Simulation summary

GaSbSe<sub>2</sub>Te (R3m) was studied in PBE+D3(BJ), where its density of states at the Fermi energy equals 0.142 states/eV per atom.